formula; space group; case; theory; remark; result; experiment
barium metatantalate; C2/m; -; r2SCANh; -; "theoretical least direct gap 5.52 eV; theoretical band gap with spin-orbit coupling 5.38 eV; density 7.04 g/cm³; energy above competing phases 66 meV/atom"; "BaTa2O6 (hexagonal, P6/mmm): density = 7.65 g/cm³ (experimental density); BaTa2O6 (orthorhombic): band gap = 4.1 eV; BaTa2O6 (tetragonal, P4/mbm): band gap = 3.8 eV"
ReAlSi (rhenium aluminum silicide); I4mm; -; r2SCAN+rVV10; -; energy of formation -0.51 eV/atom; -
VRu; P4/nmm; -; DFT-r2SCAN; -; "density 9.40 g/cm³; energy above competing phases 81 meV/atom; cohesive energy 5.73 eV/atom; states at Fermi level 0.83 per eV per atom"; -
Re2C (rhenium carbide); P6_3/mmc; (10-10) surface; DFT-r2SCAN; -; surface energy 3.84 J/m2; -
LaZn2Al2; I4/mmm; -; r2SCAN, harmonic; -; "lowest optical phonon at Γ (negative if imaginary) by r2SCAN 89 cm⁻¹; highest phonon at Γ without the LO shift by r2SCAN 266 cm⁻¹; lowest phonon among the waves that double the cell (negative if imaginary) by r2SCAN 83 cm⁻¹; most imaginary phonon (negative, or 0 if there is none) by r2SCAN 0 cm⁻¹; top of the phonon spectrum by r2SCAN 279 cm⁻¹; mean phonon frequency by r2SCAN 174 cm⁻¹"; -
Li2CuAs (lithium copper arsenide); F-43m; temperature: 300, mass of: As, mass: 121.8; Boltzmann equation in PET-MAD, on a structure that the potential relaxed and DFT didn't, with As's mass set to 121.8; -; "share of the lattice thermal conductivity that is tunnelling between modes at 300 K by the Boltzmann equation in a learned potential, with one element's mass changed 5.82 %; share of the heat-carrying phonons' scattering that is by four-phonon collisions at 300 K by the Boltzmann equation in a learned potential, with one element's mass changed 31.8 %; free path beyond which half of the heat is carried at 300 K by the Boltzmann equation in a learned potential, with one element's mass changed 11.2 nm; lattice thermal conductivity along a at 300 K by the Boltzmann equation in a learned potential, with one element's mass changed 4.42 W/(m K); lattice thermal conductivity along b at 300 K by the Boltzmann equation in a learned potential, with one element's mass changed 4.42 W/(m K); lattice thermal conductivity along c at 300 K by the Boltzmann equation in a learned potential, with one element's mass changed 4.42 W/(m K)"; -
bismuth iodate sulfate; P2_1/c; -; r2SCAN+rVV10; -; volume 13.9 Å³/atom; -
intermetallic CdIn; I4_1md; -; DFT-r2SCAN; -; net moment 0.00 μB/atom; -
HfNiSi (hafnium nickel silicide); P-62m; -; DFT-r2SCAN; "without scattering by electrons; metallic, and in good metals electrons carry most of the heat; the lattice part leaves out scattering by electrons, so may be too high"; "lattice thermal conductivity along a at 300 K by the Boltzmann equation in r2SCAN 5.73 W/(m K); lattice thermal conductivity along b at 300 K by the Boltzmann equation in r2SCAN 5.73 W/(m K); lattice thermal conductivity along c at 300 K by the Boltzmann equation in r2SCAN 12.58 W/(m K); mean lattice thermal conductivity with one isotope of each element at 300 K by the Boltzmann equation in r2SCAN 8.23 W/(m K); lattice thermal conductivity in its best direction at 300 K by the Boltzmann equation in r2SCAN 12.58 W/(m K)"; -
CuNi4Ti2Zr2ScGe5; R3m; temperature: 300; Boltzmann equation in PET-MAD, on a structure that the potential relaxed and DFT didn't; -; "share of the lattice thermal conductivity that is tunnelling between modes at 300 K by the Boltzmann equation in a learned potential 2.42 %; share of the heat-carrying phonons' scattering that is by four-phonon collisions at 300 K by the Boltzmann equation in a learned potential 2.7 %; free path beyond which half of the heat is carried at 300 K by the Boltzmann equation in a learned potential 43.5 nm; lattice thermal conductivity along a at 300 K by the Boltzmann equation in a learned potential 9.75 W/(m K); lattice thermal conductivity along b at 300 K by the Boltzmann equation in a learned potential 9.75 W/(m K); lattice thermal conductivity along c at 300 K by the Boltzmann equation in a learned potential 6.82 W/(m K)"; -
intermetallic ZnGaAl2; P4/mmm; (221) surface; r2SCAN+rVV10; -; surface energy 0.92 J/m2; -
orthorhombic TiGdO3; -; -; r2SCAN+U; -; theoretical band gap 1.10 eV; -
PtAuTe4 (platinum gold telluride); P-3m1; -; r2SCAN+rVV10; -; net moment 0.00 μB/atom; -
LiAlO2; R-3m; -; DFT-HSE06; -; theoretical least direct gap 5.65 eV; -
MgP8N14; Cmcm; -; DFT-HSE06; -; theoretical band gap 5.34 eV; -
double perovskite MnNiTl2O6; -; -; r2SCANh; -; theoretical band gap 1.35 eV; -
FeNiP6 (iron nickel phosphide); C2/m; -; G₀W₀@HSE06 with spin-orbit coupling; -; "inversion energy by G0W0 (negative if inverted) 0.05 eV; margin of the class by G0W0 0.05 eV"; -
MnFe2TiO6 (manganese iron titanium oxide); R-3; -; r2SCAN+U; -; "largest atomic moment 4.00 μB; magnetisation 0.00 T; lead of parallel spins over the best other order -180 meV per magnetic atom"; -
InBP2; I-42d; temperature: 300, bands: hse06, carriers: holes, doping: 19; strained cells' levels (r2SCAN, without spin-orbit coupling); -; holes' deformation potential 2.4 eV; -
K4OBr2; I4/mmm; -; r2SCAN+rVV10; -; energy of formation -1.66 eV/atom; -
LaY3Ge3 (lanthanum yttrium germanide); R3c; -; HSEsol; -; volume 25.2 Å³/atom; -
SiAsTe; Pnna; temperature: 600, bands: hse06, carriers: electrons, doping: 19; AMSET without the carriers' screening of phonons (r2SCAN's bands fitted to HSE06's, with spin-orbit coupling); -; "Seebeck coefficient with 10¹⁹ electrons per cm³ at 600 K by AMSET -389 μV/K; peak power factor with electrons at 600 K by AMSET 11.2 μW/(cm K²); peak power factor with electrons at 600 K by AMSET along the best axis 18.1 μW/(cm K²); ratio of the best axis's peak power factor with electrons at 600 K by AMSET to the worst axis's at that doping 3.9; peak figure of merit with electrons at 600 K for an assumed lattice 0.53"; -
Cu2NaSiS2F3; P-4; -; DFT-HSE06; -; volume 20.1 Å³/atom; -
Zn2TiO4; Imma; -; r2SCANh; -; "electronic permittivity 4.59; lowest optical vibration at Γ 21 cm⁻¹; highest vibration at Γ, with the longitudinal shift 753 cm⁻¹"; -